Calculated properties

formula; case; theory; remark; result
amorphous Ga2O3; "Ga atom (with a share of the trapped electrons; neighbours O at 1.89, 2.03, 2.04 and 2.10 Å; nearest metal Ga at 2.42 Å; 3.63 Å from the defect) at an O vacancy holding one H (charge -1; as H on metal; the missing O was bonded to 3 Ga; nearest metals Ga at 1.9 Å, Ga at 2.0 Å, Ga at 2.2 Å, Ga at 3.0 Å and Ga at 3.2 Å)"; r2SCAN meta-GGA; "such values missed their lab check; a learned potential made the glass; metals trap two of the electrons"; "⁷¹Ga quadrupole coupling constant (C_Q) -35.4 MHz; asymmetry parameter η of the electric field gradient tensor 0.68"
a-GaZnO (Ga:Zn = 1:5); "Ga atom (bonded to 4 O; 3.21 Å from the defect) at interstitial H (charge +1; as a hydroxyl; nearest metals Zn at 2.4 Å, Zn at 2.5 Å, Zn at 2.5 Å, Zn at 2.6 Å and Zn at 2.8 Å)"; HSE06 on r2SCAN geometries; "such values missed their lab check; a learned potential made the glass; includes a lasting rearrangement of the glass"; ⁷¹Ga quadrupole coupling constant (C_Q) -16.9 MHz
a-GaZnO (Ga:Zn = 1:1); "Ga atom (bonded to 4 O; 2.44 Å from the defect) at an O vacancy (charge +2; the missing O was bonded to 2 Ga and 1 Zn; nearest metals Ga at 2.0 Å, Ga at 2.4 Å, Zn at 2.7 Å, Ga at 3.5 Å and Ga at 3.7 Å)"; LAK on r2SCAN geometries; "such values missed their lab check; a learned potential made the glass"; ⁷¹Ga quadrupole coupling constant (C_Q) -12.2 MHz
a-InGaZnO4; "Ga atom (bonded to 6 O; to 5 O without the defect; 3.49 Å from the defect) at an O vacancy with one H 3.5 Å away (charge -1; as H on metal; the missing O was bonded to 3 In and 1 Zn; the metals nearest to the vacant site are Zn at 1.5 Å, Zn at 1.7 Å, Zn at 1.8 Å, Zn at 2.4 Å and Zn at 3.2 Å)"; HSE06 on r2SCAN geometries; "such values missed their lab check; a learned potential made the glass; metals trap two of the electrons, and in HSE06 such forms are almost never as stable as charge +1; includes a lasting rearrangement of the glass"; ⁷¹Ga quadrupole coupling constant (C_Q) 15.0 MHz
a-GaZnO (Ga:Zn = 5:1); Ga atom (bonded to 4 O at 1.82 to 1.94 Å), melt-quench model no. 6, without defects; HSE06 on r2SCAN geometries; "such values missed their lab check; a learned potential made the glass"; ⁷¹Ga quadrupole coupling constant (C_Q) -24.7 MHz
non-crystalline In–Ga–Zn oxide with [In]:[Ga]:[Zn] = 1:4:1; "Ga atom (bonded to 4 O; 2.70 Å from the defect) at an O vacancy holding one H (charge -1; as H on metal; the missing O was bonded to 2 Ga and 1 Zn; nearest metals Ga at 1.3 Å, Ga at 1.7 Å, Zn at 2.1 Å, Ga at 3.0 Å and Ga at 3.5 Å)"; LAK on r2SCAN geometries; "such values missed their lab check; a learned potential made the glass; metals trap two of the electrons, and in HSE06 such forms are almost never as stable as charge +1; the sign means little, as η is near 1"; ⁷¹Ga quadrupole coupling constant (C_Q) 16.2 MHz
amorphous In-Ga-Zn oxide (In:Ga:Zn = 3:2:1); "Ga atom (bonded to 5 O; 3.77 Å from the defect) at interstitial H (charge -1; as a hydroxyl; nearest metals In at 2.6 Å, Ga at 2.6 Å, In at 2.6 Å, In at 2.6 Å and Ga at 2.9 Å)"; LAK on r2SCAN geometries; "such values missed their lab check; a learned potential made the glass; it may ionize in a larger cell; metals trap two of the electrons, and in HSE06 such forms are almost never as stable as charge +1"; ⁷¹Ga quadrupole coupling constant (C_Q) 8.4 MHz
amorphous In-Ga oxide (In:Ga = 2:1); "Ga atom (bonded to 4 O; to 5 O without the defect; 2.81 Å from the defect) at an O vacancy (charge +2; the missing O was bonded to 3 Ga; nearest metals Ga at 2.2 Å, Ga at 2.5 Å, Ga at 2.6 Å, Ga at 2.8 Å and Ga at 3.1 Å)"; LAK on r2SCAN geometries; "such values missed their lab check; a learned potential made the glass; the structure isn't a minimum in HSE06"; ⁷¹Ga quadrupole coupling constant (C_Q) 33.6 MHz
a-InGaO (In:Ga = 1:5); "Ga atom (bonded to 5 O; 3.09 Å from the defect) at an O vacancy with two H 4.0 and 5.8 Å away (charge +2; as one H on metal and a hydroxyl; the missing O was bonded to 3 Ga; the metals nearest to the vacant site are Ga at 2.1 Å, Ga at 2.2 Å, Ga at 2.6 Å, Ga at 2.8 Å and Ga at 3.0 Å)"; LAK on r2SCAN geometries; "such values missed their lab check; a learned potential made the glass; includes a lasting rearrangement of the glass"; ⁷¹Ga quadrupole coupling constant (C_Q) 10.3 MHz
non-crystalline In–Ga–Zn oxide with [In]:[Ga]:[Zn] = 2:3:1; "Ga atom (bonded to 4 O; 3.70 Å from the defect) at an O vacancy holding two H (charge 0; as two H on metals; the missing O was bonded to 1 In and 2 Ga; nearest metals Ga at 1.8 Å, In at 2.2 Å, Ga at 2.4 Å, Ga at 3.4 Å and Ga at 3.8 Å)"; r2SCAN meta-GGA; "such values missed their lab check; a learned potential made the glass"; "⁷¹Ga quadrupole coupling constant (C_Q) 16.0 MHz; asymmetry parameter η of the electric field gradient tensor 0.50"
non-crystalline In–Ga–Zn oxide with [In]:[Ga]:[Zn] = 1:1:4; "Ga atom (bonded to 5 O and 1 H; to 5 O without the defect; 1.85 Å from the defect) at interstitial H (charge -1; as H on metal; nearest metals Zn at 1.8 Å, Ga at 1.8 Å, Zn at 2.2 Å, Zn at 2.5 Å and Zn at 2.7 Å)"; r2SCAN meta-GGA; "such values missed their lab check; a learned potential made the glass; usually not the lowest form at this charge"; "⁷¹Ga quadrupole coupling constant (C_Q) -20.0 MHz; asymmetry parameter η of the electric field gradient tensor 0.73"
non-crystalline In–Ga–Zn oxide with [In]:[Ga]:[Zn] = 1:3:6; "Ga atom (bonded to 4 O; to 5 O without the defect; 2.38 Å from the defect) at an O vacancy (charge 0; the missing O was bonded to 1 In, 1 Ga and 2 Zn; nearest metals Zn at 1.6 Å, Zn at 1.7 Å, In at 2.2 Å, Ga at 2.4 Å and Zn at 2.8 Å)"; HSE06 on r2SCAN geometries; "such values missed their lab check; a learned potential made the glass"; ⁷¹Ga quadrupole coupling constant (C_Q) 33.8 MHz
amorphous In-Ga oxide (In:Ga = 1:2); "Ga atom (neighbours O at 1.81, 1.84, 1.86 and 1.90 Å; nearest metal Ga at 2.70 Å; 3.43 Å from the defect) at an O vacancy (charge +2; the missing O was bonded to 1 In and 2 Ga; nearest metals Ga at 2.1 Å, In at 2.1 Å, Ga at 2.2 Å, Ga at 2.6 Å and Ga at 3.4 Å)"; r2SCAN meta-GGA; "such values missed their lab check; a learned potential made the glass"; "⁷¹Ga quadrupole coupling constant (C_Q) 29.2 MHz; asymmetry parameter η of the electric field gradient tensor 0.29"
a-InGaO (In:Ga = 1:1); "Ga atom (bonded to 4 O; 2.77 Å from the defect) at an O vacancy with one H 2.1 Å away (charge -1; as H on metal; the missing O was bonded to 3 Ga; the metals nearest to the vacant site are Ga at 1.7 Å, In at 1.7 Å, Ga at 2.7 Å, Ga at 3.3 Å and Ga at 3.4 Å)"; LAK on r2SCAN geometries; "such values missed their lab check; a learned potential made the glass; metals trap two of the electrons, and in HSE06 such forms are almost never as stable as charge +1; includes a lasting rearrangement of the glass"; ⁷¹Ga quadrupole coupling constant (C_Q) 13.0 MHz
non-crystalline In–Ga–Zn oxide with [In]:[Ga]:[Zn] = 1:3:2; "Ga atom (bonded to 4 O; 3.90 Å from the defect) at an O vacancy holding two H (charge +2; as one H on metal and a hydroxyl; the missing O was bonded to 1 Ga and 3 Zn; nearest metals Zn at 1.8 Å, Zn at 1.9 Å, Ga at 2.2 Å, Zn at 2.9 Å and Ga at 3.3 Å)"; HSE06 on r2SCAN geometries; "such values missed their lab check; a learned potential made the glass"; ⁷¹Ga quadrupole coupling constant (C_Q) 13.4 MHz
a-GaZnO (Ga:Zn = 1:2); "Ga atom (bonded to 4 O; 3.60 Å from the defect) at an O vacancy with one H 2.4 Å away (charge -1; as H on metal; the missing O was bonded to 1 Ga and 3 Zn; the metals nearest to the vacant site are Zn at 1.6 Å, Ga at 1.8 Å, Zn at 2.0 Å, Zn at 2.5 Å and Zn at 3.5 Å)"; HSE06 on r2SCAN geometries; "such values missed their lab check; a learned potential made the glass; metals trap two of the electrons, and in HSE06 such forms are almost never as stable as charge +1"; ⁷¹Ga quadrupole coupling constant (C_Q) 13.0 MHz